Computed values

formula  method  result
cubic CdSe(100)/cubic AlSb(100) interface, lattice match 2  r²SCAN+rVV10 with dielectric-dependent hybrid r²SCAN band edges  valence band offset Ev(film) − Ev(substrate) -0.98 eV
Pnma LaFeO3(001) on P-62m CaP(10-10)  r²SCAN+rVV10 with HSE06 band edges  valence band offset Ev(film) − Ev(substrate) -2.10 eV; conduction band offset Ec(film) − Ec(substrate) 0.53 eV